Calculated properties

PBEsol predicts that Cu_6 on TiN(111) with the next N plane completely substituted by NH groups (putative global minimum, unreacted with the surface) (remark: the same calculation in r2SCAN+rVV10 missed its lab check; an idealized termination) has a binding energy per atom against isolated adatoms (positive if bound) of 0.23 eV, an energy to detach one atom as an isolated adatom of 0.46 eV, an energy per atom relative to the bulk metal of 1.49 eV, a binding energy per atom against free atoms (positive if bound) of 2.59 eV, an energy to split into adsorbed clusters of 4 and 2 atoms of 0.74 eV and an energy to split into adsorbed clusters of 3 and 3 atoms of 0.57 eV.
HSE06+D3(BJ)//r2SCAN+rVV10 predicts that a 4-atom Au cluster on bare MgO(100) (lowest form found, unreacted with the surface) (remark: the same calculation in r2SCAN+rVV10 missed its lab check) has a binding energy per atom against isolated adatoms (positive if bound) of 1.08 eV, a binding energy per atom against free atoms (positive if bound) of 2.23 eV and an energy to split into adsorbed clusters of 2 and 2 atoms of 0.75 eV.
RPBE predicts that a 5-atom Ru cluster on bare β-Mo2N(001) (lowest form found, unreacted with the surface) (remark: the same calculation in r2SCAN+rVV10 missed its lab check; rests on an intact structure that is metastable against reacting with the surface) has a binding energy per atom against isolated adatoms (positive if bound) of 0.30 eV, an energy to detach one atom as an isolated adatom of 0.73 eV and an energy to split into adsorbed clusters of 3 and 2 atoms of 1.56 eV.
PBEsol gives a 3-atom Mo cluster on Si(100)-(2×1):F with one F on each dimer atom (best structure found, including reacted configurations) (remark: the same calculation in r2SCAN+rVV10 missed its lab check; an atom lies within the surface; includes the cost of raising sunken adatoms to the surface; it reacts with the surface, and a lower structure may well be missing) a binding energy per atom against isolated adatoms (positive if bound) of 0.63 eV.